With a learned potential (on structures that it relaxed and DFT didn't), we obtain for Co2O3 in R-3c (ion: Cu, by: interstitial, directions: 1) a MLFF-predicted migration energy Em of Cu_i along the easiest route of 3.12 eV.
Calculations on AlSc2FeO6 in R3 (ion: Cu, by: interstitial, directions: 1) with a learned potential (on structures that it relaxed and DFT didn't) yield a MLFF-predicted migration energy Em of Cu_i along the easiest route of 1.14 eV.
Calculations on ScNaSiO4 in Pnma (ion: Cu, by: interstitial, directions: 1) with a learned potential (on structures that it relaxed and DFT didn't) yield a MLFF-predicted migration energy Em of Cu_i along the easiest route of 1.49 eV.
Calculations on Mo3Ca2O8 in P6_3mc (ion: Cu, by: interstitial, directions: 1) with a learned potential (on structures that it relaxed and DFT didn't) yield a MLFF-predicted migration energy Em of Cu_i along the easiest route of 1.15 eV.